{"formula": "tetragonal Bi4PdI2", "sg": "I4/mcm", "xc": "r2SCAN+rVV10", "charge-current spin polarization P_j (majority spin positive) [%]": 0.0, "rms Fermi velocity [10⁵ m/s]": 5.34, "smallest principal plasma frequency [eV]": 1.87, "resistivity–mean free path product [10⁻¹⁶ Ω m²]": 36.2, "ρλ figure of merit along the optimum axis [10⁻¹⁶ Ω m²]": 19.1, "resistivity times electron mean free path along the axis where the product is largest [10⁻¹⁶ Ω m²]": 65.4}
{"formula": "orthorhombic CrTbC2", "sg": "Pnma", "xc": "DFT-r2SCAN", "charge-current spin polarization P_j (majority spin positive) [%]": 0.0, "smallest principal plasma frequency [eV]": 2.33, "max. eigenvalue of the ω_p tensor [eV]": 2.55, "resistivity–mean free path product [10⁻¹⁶ Ω m²]": 26.7, "ρλ figure of merit along the optimum axis [10⁻¹⁶ Ω m²]": 23.6, "resistivity times electron mean free path along the axis where the product is largest [10⁻¹⁶ Ω m²]": 32.1}
{"formula": "hexagonal Ni4ScB", "sg": "P6/mmm", "xc": "DFT-r2SCAN", "charge-current spin polarization P_j (majority spin positive) [%]": 0.0, "smallest principal plasma frequency [eV]": 2.87, "max. eigenvalue of the ω_p tensor [eV]": 5.14, "resistivity–mean free path product [10⁻¹⁶ Ω m²]": 14.2, "ρλ figure of merit along the optimum axis [10⁻¹⁶ Ω m²]": 8.2, "resistivity times electron mean free path along the axis where the product is largest [10⁻¹⁶ Ω m²]": 22.5}
{"formula": "NbPtGe", "sg": "Pnma", "xc": "DFT-r2SCAN", "charge-current spin polarization P_j (majority spin positive) [%]": 0.0, "smallest principal plasma frequency [eV]": 2.56, "max. eigenvalue of the ω_p tensor [eV]": 2.82, "resistivity–mean free path product [10⁻¹⁶ Ω m²]": 20.8, "ρλ figure of merit along the optimum axis [10⁻¹⁶ Ω m²]": 18.5, "resistivity times electron mean free path along the axis where the product is largest [10⁻¹⁶ Ω m²]": 23.6}